1. L12 AuCu3 in Pm-3m, Y substituting for Au, 1 in 8: vdW-DF3-opt1 density of states within about 0.4 eV of the Fermi level 0.320 states/eV per atom